{"formula": "Ge1 S2 Se2 Ti1", "case": "two-dimensional (2D) nanosheet", "xc": "GGA-PBEsol", "remark": "doubtful: the cell and its end members may not have kept one structure", "energy of mixing from TiSSe and GeSSe as such sheets [meV/atom]": 26.53}
{"formula": "Ge1 S4 Se4 Ti3", "case": "two-dimensional (2D) nanosheet", "xc": "LDA", "remark": "doubtful: it includes the strain energy of another functional's geometry", "energy of mixing from TiSSe and GeSSe as such sheets [meV/atom]": 26.91}